DFT results

DFT-PBEsol run on cubic SiTi6Zn (space group Pm-3) finished: bulk modulus = 131 GPa
PET-OMAD-S (machine-learned potential) run on cubic La2PdPt (space group Fm-3m) finished: energy of formation = -0.99 eV/atom
DFT-PBEsol run on LaPdSn (space group P-6m2) finished: energy of formation = -0.91 eV/atom
DFT (LDA) run on orthorhombic VZn5 (space group Cmmm) finished: density of states within about 0.2 eV of the Fermi level = 0.453 states/eV per atom